DFT results

[rev-vdW-DF2//r2SCAN+rVV10] W(110) with a (2×1) array of threefold-coordinated O adatoms at a coverage of 0.5 ML, reaction Ru(tmm)(CO)3 → Ru(CO)3* + tmm* (Ru(tmm)(CO)3 = tricarbonyl(trimethylenemethane)ruthenium), 1.13 nm² cell (remark: r2SCAN+rVV10 missed its lab check on barriers; a structure isn't fully relaxed; the saddle covers only part of the step; the saddle may be that of another motion): transition-state energy referenced to the reactants at infinite separation = 0.22 eV
[optB88-vdW//r2SCAN+rVV10] amorphous HfO₂ surface bearing 6.7 OH groups per nm², reaction Hf(NEtMe)4 → HfC12H32N4(H)* (in which the surface's O-H bond parts, with what it took from the surface in brackets; Hf(NEtMe)4 = tetrakis(ethylmethylamido)hafnium), 1.19 nm² cell (remark: r2SCAN+rVV10 missed its lab check on barriers; one patch of a glass that a learned potential made): transition-state energy referenced to the reactants at infinite separation = -1.73 eV